At the PBE+D3(BJ) level, ordered W₀.₅Mo₀.₅S₁.₇₅Se₀.₂₅ (space group P3m1, no. 156) ((0001) plane strained biaxially by +2%) (remark: doubtful: the gap is so narrow that the bands may be inverted) shows a CBM effective mass of 0.61 mₑ.